PBEsol predicts that monoclinic K2LaBiSe4 [P2/m] (remark: doubtful) has a m_e* of 0.28 m_0.

PBEsol gives orthorhombic Sr2Ag2TeSBr2 [Imma] a m_e* of 0.21 m_0.

r2SCAN+rVV10 gives monoclinic ordered HfS1.6Se0.4 [C2/m] (remark: doubtful) a m_e* of 0.60 m_0.

HSE06 gives tetragonal BeCdSi2P4 [I-4] (remark: doubtful) a m_e* of 0.33 m_0.

PBEsol predicts that orthorhombic Lu2TlF7 [Cmmm] has a m_e* of 0.93 m_0.

GLLB-SC predicts that monoclinic Ba2Ca2Cd2AsPBi2 [Cm] has a m_e* of 0.10 m_0.

PBEsol+D3(BJ) gives a sheet of rhombohedral SnS2 [R-3m] (layer count 3) a m_e* of 0.38 m_0.

r²SCAN predicts that Rb5AuO2Te [P4/mmm] has a m_e* of 0.94 m_0.

PBEsol+D3(BJ) gives tetragonal Zn2PBr [I-42d] a m_e* of 0.15 m_0.

rev-vdW-DF2 gives a sheet of monoclinic ordered In0.5Ga0.5Se [C2/m] (1-layer) a m_e* of 0.16 m_0.

r2SCAN+D3(BJ) gives triclinic CaSb2F12 [P-1] a m_e* of 0.87 m_0.

r²SCAN gives Ca4PoTe3 [Pm-3m] a m_e* of 0.36 m_0.

TPSS gives monoclinic CsClF2 [C2/m] a m_e* of 1.61 m_0.

LDA predicts that orthorhombic MgZn2Sn5O8 [Pmm2] has a m_e* of 0.62 m_0.

PBEsol predicts that orthorhombic PtSnSe [Pca2_1] (remark: doubtful: the gap is so narrow that the bands may be inverted) has a m_e* of 0.15 m_0.

HLE17 gives Sr2SnI6 [C2/m] a m_e* of 0.92 m_0.

r2SCAN+D4 gives orthorhombic RaMg2S3 [Immm] a m_e* of 0.44 m_0.

As measured, WO3 (P21/c) has an electron mass of 0.9 m_e (298 K, approximate value). rev-vdW-DF2 predicts that WO3 [P21/m] has a m_e* of 0.30 m_0.

OFR2 predicts that rhombohedral LaAl3S6 [R3] has a m_e* of 0.34 m_0.

PBEsol predicts that MgZn2InGaO6 [Pm] has a m_e* of 0.20 m_0.

rVV10 gives a sheet of monoclinic SnTeS4 [C2/m] (layer count 5) (remark: doubtful) a m_e* of 0.42 m_0.

vdW-DF predicts that triclinic Rb2K2LiAgAs2 [P-1] has a m_e* of 0.25 m_0.

rev-vdW-DF2 predicts that triclinic TlAsS2 [P-1] has a m_e* of 0.32 m_0.

rVV10 gives Ge3Cl8 [P21/c] (remark: doubtful) a m_e* of 2.42 m_0.